Simulation summary

Q: What does DFT (r2SCAN) give for Ge2LaRuSi in I4mm?
A: The ħω_p is 4.24 eV, the rms electron group velocity at EF is 6.00 ×10⁵ m/s, the product of resistivity and mean free path is 17.5 ×10⁻¹⁶ Ω m², the minimum plasma frequency is 3.75 eV, the max. plasma freq. is 5.07 eV and the ρ × λ (best axis) is 12.4 ×10⁻¹⁶ Ω m².

Q: What does DFT (r2SCAN) give for Hf4MnPd in P4/mmm?
A: The ħω_p is 3.74 eV, the rms electron group velocity at EF is 3.41 ×10⁵ m/s, the product of resistivity and mean free path is 13.8 ×10⁻¹⁶ Ω m², the minimum plasma frequency is 2.86 eV, the max. plasma freq. is 4.10 eV and the ρ × λ (best axis) is 11.9 ×10⁻¹⁶ Ω m².

Q: What does DFT (r2SCAN) give for Al3Pt2Y2 in C2/m?
A: The ħω_p is 3.93 eV, the rms electron group velocity at EF is 4.70 ×10⁵ m/s, the product of resistivity and mean free path is 17.3 ×10⁻¹⁶ Ω m², the minimum plasma frequency is 3.06 eV, the max. plasma freq. is 4.85 eV and the ρ × λ (best axis) is 12.7 ×10⁻¹⁶ Ω m².

Task: estimate the DFT (r2SCAN) result for Ga4Ir5W in P4/mmm.
Answer: ħω_p 5.32 eV, rms electron group velocity at EF 6.77 ×10⁵ m/s, product of resistivity and mean free path 13.0 ×10⁻¹⁶ Ω m², minimum plasma frequency 5.14 eV, max. plasma freq. 5.41 eV and ρ × λ (best axis) 12.4 ×10⁻¹⁶ Ω m²